DFT-HSE06 gives the N_O–N_O pair in monoclinic ZrO2 (P21/c) (charge -1, spin 1/2, on the O site with 4 Zr at a mean 2.21 Å and the O site with 4 Zr at a mean 2.21 Å, about Ci symmetry, nucleus: Zr with 5 O at 2.07 to 2.30 Å and 2 N at 2.12 to 2.26 Å, 2.12 Å from the atom with the most spin, mean of 2 alike) (remark: this charge is never the stable one; the isotropic part lacks core polarization) a Zr-91 spin-dipolar hyperfine constant A_dip (A∥ = A_iso + 2A_dip) of -3.06 MHz.